Calculated properties

Within r²SCAN + Landauer transport, the Σ27 (115)[1-10] symmetric tilt grain boundary in CsCl-type RuAl (remark: this method missed its lab check on pure metals' clean boundaries; may not be converged) is found to have a specific resistance for spin-up electrons of 1.64 fΩ m² and a specific resistance for spin-down electrons of 1.49 fΩ m².
Mn in the Σ = 5 (310) symmetric tilt boundary of fcc Rh, tilt axis [001] (dopant on Rh site, 1.09 dopant atoms/nm²) was studied in PBEsol + Landauer transport (remark: the same calculation in r2SCAN missed its lab check on pure metals' clean boundaries; what a magnetic solute adds depends strongly on the functional; may not be converged), where its specific resistance for spin-up electrons equals 1.08 fΩ m² and its specific resistance for spin-down electrons equals 1.05 fΩ m².
Within r²SCAN + Landauer transport, the Co-doped Σ3 (111)[1-10] coherent twin grain boundary of fcc Cu (dopant on Cu site, 3.01 dopant atoms/nm²) (remark: this method missed its lab check on pure metals' clean boundaries; the solute hardly binds there; the solute's site lies off the boundary plane; the functionals differ widely on the added resistance; what a magnetic solute adds depends strongly on the functional; may not be converged) is found to have a specific resistance for spin-up electrons of 0.0669 fΩ m² and a specific resistance for spin-down electrons of 0.292 fΩ m².
Within PBEsol + Landauer transport, Co substituting for Al at the Σ3 (111)[1-10] symmetric tilt grain boundary in CsCl-type NiAl (7.04 solute atoms per nm²) (remark: the same calculation in r2SCAN missed its lab check on pure metals' clean boundaries; the functionals differ widely on the added resistance; what a magnetic solute adds depends strongly on the functional; may not be converged) is found to have a specific resistance for spin-up electrons of 2.19 fΩ m² and a specific resistance for spin-down electrons of 4.07 fΩ m².
Within r²SCAN + Landauer transport, Co guest atoms at the symmetric (11-24)[1-100] tilt boundary of hcp Ru (dopant on Ru site, 1.55 dopant atoms/nm²) (remark: this method missed its lab check on pure metals' clean boundaries; what a magnetic solute adds depends strongly on the functional; the functionals differ on the solute's moment; may not be converged) is found to have a specific resistance for spin-up electrons of 1.51 fΩ m² and a specific resistance for spin-down electrons of 1.53 fΩ m².
the (31-42) boundary between twin-related grains of close-packed hexagonal Ti was studied in r²SCAN + Landauer transport (remark: this method missed its lab check; may depend on the cell's size), where its specific resistance for spin-up electrons equals 5.83 fΩ m² and its specific resistance for spin-down electrons equals 6.55 fΩ m².